DFT-HSE06 gives Ti at a substitutional site (Ti_Ge) in Ge (lowest-energy configuration for each charge state) a defect relaxation volume in charge state -1 at E_F = E_VBM of 9.8 Å³, a V_rel (q = -1, E_F = CBM) of 1.7 Å³, a lower bound over defect orientations of the formation energy change per unit tensile biaxial strain in the (001) plane, charge -1, Fermi level at VBM of -70 meV/%, a largest (most positive) strain derivative of the formation energy among defect orientations, (001) biaxial tension, charge state -1, Fermi level at the valence band maximum of -32 meV/%, a strain derivative of the defect formation energy for uniaxial stress along [110] (tensile strain positive), charge state -1, E_F at the VBM, minimum over defect orientations of -34 meV/% and a max ∂E_form/∂ε for [110] uniaxial stress, tension positive, maximum taken over orientations, charge state q = -1, ε_F = VBM of -16 meV/%. DFT-PBEsol gives interstitial N in α-Al2O3 (R-3c) (in the lowest form on its migration path) (remark: not checked against measurements) a defect relaxation volume in charge state -3 at E_F = E_VBM of 15.9 Å³ and a V_rel (q = -3, E_F = CBM) of -8.7 Å³.